rVV10 predicts that a (0 0 1) slab of NiSi (space group Pmmn, orthorhombic) (9.4 Å thick film) (remark: doubtful: it includes the strain energy of another functional's geometry) has a surface energy of 1.84 J/m².
GGA-PBE predicts that AgC$_4$Li$_3$Mg$_2$O$_{12}$ (space group P1, triclinic) (remark: doubtful: it includes the strain energy of another functional's geometry) has a formation energy of -1.78 eV per atom.
AM05 gives a (1 1 0) slab of MgO (space group F$\bar{4}$3m, cubic) (6.5 Å thick film) an ionization energy of 5.27 eV. In experiments on MgO (Fm-3m), the ionisation energy is 6.7 eV (MIES).
GGA-PBE predicts that CdCuO$_8$SSe (space group Cm, monoclinic) (remark: doubtful: the cell and its end members may not have kept one structure) has an energy of mixing from Cd2SeSO8 and Cu2SeSO8 in the Amm2 structure of 5.581 meV/atom.
GGA-PBEsol gives a neutral oxygen monovacancy (next to 2 Ge and 1 Ti) in GeO$_4$Ti (space group P$\bar{4}$2$_1$m, tetragonal) (supercell size: 24 atoms, reference: pure elements) (remark: doubtful: it includes the strain energy of another functional's geometry) a formation energy of 4.00 eV.
GGA-PBE predicts that the (110) surface of CoPdNi (space group I4mm) (5.5 Å film) (remark: doubtful: it includes the strain energy of another functional's geometry) has a surface energy of 2.10 J/m².
DFT-LDA predicts that ordered AlP$_{0.8}$As$_{0.2}$ (space group R3m, rhombohedral) has a lattice constant a of 3.878 Å and a lattice constant c of 47.46 Å.
MACE-MPA-0 (machine-learned potential) predicts that a neutral Cu interstitial in Y3InN4 (space group Pmmm) (32-atom cell, from the pure elements) has a formation energy of 3.67 eV.